{"compound": "2H-AlN", "system": "Vac_{N}–Sc_{Al} center, charge 0, spin 1/2, about Cs symmetry, nucleus: Al with 4 N at 1.86 to 1.90 Å, 3.26 Å from the atom with the most spin, mean of 2 alike", "method": "r2SCAN on HSE06 geometries", "remark": "the isotropic part lacks core polarization", "isotropic ²⁷Al hyperfine coupling a [MHz]": 9.58, "axial ²⁷Al hyperfine coupling b (A∥ = a + 2b) [MHz]": 0.80}
{"compound": "α-Al2O3", "space_group": "R-3c", "system": "point defect Rh_{i}, charge +2, spin 1/2, about Ci symmetry, nucleus: Al with 6 O at 1.80 to 2.09 Å and 1 Rh at 2.27 Å, 2.27 Å from the atom with the most spin, mean of 2 alike", "method": "r2SCAN on HSE06 geometries", "remark": "the isotropic part lacks core polarization", "isotropic ²⁷Al hyperfine coupling a [MHz]": -9.43, "axial ²⁷Al hyperfine coupling b (A∥ = a + 2b) [MHz]": 0.81}